Compound  Case  Method  Remark  Integrated s spin density within the atom's PAW sphere [electrons]  p-orbital spin population in the atom's PAW sphere [electrons]
InGaZnO4 (amorphous, low density, 5.53 g/cm³)  O atom (neighbours Ga at 1.98 Å (which has 5 O), Zn at 2.03 Å (4 O), Zn at 2.07 Å (4 O), In at 2.17 Å (6 O); 2.48 Å from the defect) at interstitial H (charge 0; as H on metal; nearest metals Zn at 1.7 Å, Zn at 1.7 Å, Ga at 3.0 Å, Zn at 3.3 Å and In at 3.4 Å)  HSE06 on r²SCAN geometries  a learned potential made the glass; the structure isn't a minimum in HSE06; this form is never the stable one in HSE06  0.005  0.097